We ran r²SCAN+D3(BJ)-ATM on a trigonal HfGa₂CdO₆(112̄0) slab [#164] (3.4 Å thin film) and found that its conduction band minimum below the vacuum level is 3.90 eV.
When a 2D form of trigonal SbTeCl [#156] (1-layer-thick film) is calculated with PBEsol+D3(BJ) (remark: doubtful), the conduction band minimum below the vacuum level is 4.94 eV.
We ran r2SCAN on the (010) surface of Cd4HgTe5 [Cm] (6.9 Å film) and found that its conduction band minimum below the vacuum level is 3.73 eV.
When a 2D form of MoWSeTe₃ is calculated with r2SCAN (remark: doubtful), the conduction band minimum below the vacuum level is 4.02 eV.
When a trigonal HgCd₂MgTe₄(112̄0) slab [#156] (11.5 Å thin film) is calculated with HSE06, the conduction band minimum below the vacuum level is 3.78 eV.
We ran LDA on an orthorhombic Cd₂SeTe(110) slab [#31] (8.0 Å thin film) and found that its conduction band minimum below the vacuum level is 4.69 eV.
When a 2D form of orthorhombic HgSe [#62] (3-layer slab) is calculated with rev-vdW-DF2, the conduction band minimum below the vacuum level is 4.69 eV.
When the (10-10) surface of KFeMo2O8 [P-3m1] (14.8 Å film) is calculated with r2SCAN, the conduction band minimum below the vacuum level is 4.82 eV.
We ran PBEsol on the (100) surface of Fr2TaOCl5 [I4mm] (3.5 Å film) and found that its conduction band minimum below the vacuum level is 3.60 eV.
We ran WC on a sheet of YInI6 and found that its conduction band minimum below the vacuum level is 4.53 eV.
We ran HSE06 on the (111) surface of Li2PtH6 [Fm-3m] (3.8 Å film) and found that its conduction band minimum below the vacuum level is 2.07 eV.
We ran r2SCAN on a rhombohedral Bi₂Sb₂Te₃(112̄0) slab [#166] (8.7 Å thin film) and found that its conduction band minimum below the vacuum level is 4.16 eV.
We ran HSE06 on a 2D form of orthorhombic GeO [#44] (4-layer slab) and found that its conduction band minimum below the vacuum level is 2.90 eV.
We ran HISS on an orthorhombic Bi₂CsF₇(100) slab [#65] (10.9 Å thin film) and found that its conduction band minimum below the vacuum level is 2.35 eV.
When a rhombohedral GaIn₄As₃Sb₂(112̄0) slab [#160] (8.7 Å thin film) is calculated with HSE06, the conduction band minimum below the vacuum level is 3.79 eV.
When a tetragonal Be₂CaN₂(100) slab [#140] (8.3 Å thin film) is calculated with TASK, the conduction band minimum below the vacuum level is 1.41 eV.
We ran r2SCAN on a monoclinic Sr₅N₂S₂(110) slab [#12] (13.4 Å thin film) and found that its conduction band minimum below the vacuum level is 2.16 eV.
When an orthorhombic CdBa₂Sb₂(100) slab [#36] (9.7 Å thin film) is calculated with LDA, the conduction band minimum below the vacuum level is 3.20 eV.
When a rhombohedral GaIn₄AsSb₄(112̄0) slab [#160] (6.7 Å thin film) is calculated with HSE06, the conduction band minimum below the vacuum level is 4.29 eV.
We ran PBEsol on a tetragonal MgRb₂Cl₂I₂(100) slab [#139] (10.2 Å thin film) and found that its conduction band minimum below the vacuum level is 2.15 eV.
When an orthorhombic PdRa₂O₃(001) slab [#71] (6.7 Å thin film) is calculated with HSE06, the conduction band minimum below the vacuum level is 1.25 eV.
When a sheet of TiBr2 [C2/m] (3 layers) is calculated with rVV10, the conduction band minimum below the vacuum level is 4.31 eV.
When a monoclinic MoBa₃O₆(010) slab [#12] (9.1 Å thin film) is calculated with BEEF-vdW (remark: doubtful: the cells may differ in a second way, such as a distortion that only some of them made, so their differences needn't come from the stated change), the conduction band minimum below the vacuum level is 3.36 eV.
We ran r²SCAN+rVV10 on the (100) surface of CoPSe [Pca21] (11.0 Å film) and found that its conduction band minimum below the vacuum level is 4.93 eV.